Computed values

Crystal, Symmetry, Theory, Remark, Result
ThCr2Si2-type SrCo2P2, -, r²SCAN, -, elastic stiffness constant C11 205 GPa; elastic stiffness constant C12 26.0 GPa; elastic stiffness constant C13 67.1 GPa; elastic stiffness constant C33 108 GPa; elastic stiffness constant C44 46.6 GPa; elastic stiffness constant C66 67.9 GPa
C6H12N2O4Pd, P-1, r2SCAN+rVV10, -, elastic stiffness constant C24 -1.3 GPa; elastic stiffness constant C25 0.8 GPa; elastic stiffness constant C26 -3.9 GPa; elastic stiffness constant C34 -9.8 GPa; elastic stiffness constant C35 0.3 GPa; elastic stiffness constant C36 2.7 GPa
La3Pd5, P-62m, r²SCAN, -, elastic stiffness constant C11 125 GPa; elastic stiffness constant C12 78.6 GPa; elastic stiffness constant C13 69.0 GPa; elastic stiffness constant C33 130 GPa; elastic stiffness constant C44 25.1 GPa
Au3In2Sn2, C2/m, r²SCAN, -, elastic stiffness constant C44 13.6 GPa; elastic stiffness constant C55 21.5 GPa; elastic stiffness constant C66 27.7 GPa; elastic stiffness constant C15 -6.7 GPa; elastic stiffness constant C25 -2.4 GPa; elastic stiffness constant C35 3.6 GPa
Ba2AlSbO6, Fm-3m, r²SCAN, -, elastic stiffness constant C11 249 GPa; elastic stiffness constant C12 125 GPa; elastic stiffness constant C44 145 GPa
C22H16N2O, P1, r2SCAN+rVV10, -, elastic stiffness constant C45 2.1 GPa; elastic stiffness constant C46 2.1 GPa; elastic stiffness constant C56 -1.2 GPa
Sc6AsSe5, C2/m, r²SCAN, -, elastic stiffness constant C44 66.1 GPa; elastic stiffness constant C55 64.1 GPa; elastic stiffness constant C66 48.6 GPa; elastic stiffness constant C15 -21.8 GPa; elastic stiffness constant C25 22.0 GPa; elastic stiffness constant C35 -0.3 GPa
C1 N2 O3 Ti6, C2/m, r²SCAN, -, elastic stiffness constant C44 169 GPa; elastic stiffness constant C55 125 GPa; elastic stiffness constant C66 130 GPa; elastic stiffness constant C15 19.4 GPa; elastic stiffness constant C25 -14.9 GPa; elastic stiffness constant C35 -5.7 GPa
C1 Co2 Ge2 Zr2, C2/m, r²SCAN, -, elastic stiffness constant C11 288 GPa; elastic stiffness constant C12 105 GPa; elastic stiffness constant C13 72.5 GPa; elastic stiffness constant C22 285 GPa; elastic stiffness constant C23 158 GPa; elastic stiffness constant C33 269 GPa
N3 Sc1 W1, R3c, r²SCAN, elastically unstable, elastic stiffness constant C11 394 GPa; elastic stiffness constant C12 186 GPa; elastic stiffness constant C13 114 GPa; elastic stiffness constant C33 261 GPa; elastic stiffness constant C44 9.6 GPa; elastic stiffness constant C14 50.7 GPa
Mg24 Tb5, I-43m, r²SCAN, -, elastic stiffness constant C11 81.5 GPa; elastic stiffness constant C12 21.4 GPa; elastic stiffness constant C44 20.1 GPa
Y4AlTeSe2, P2/m, r2SCAN+rVV10, -, elastic stiffness constant C11 116 GPa; elastic stiffness constant C12 39.8 GPa; elastic stiffness constant C13 45.8 GPa; elastic stiffness constant C22 110 GPa; elastic stiffness constant C23 56.3 GPa; elastic stiffness constant C33 106 GPa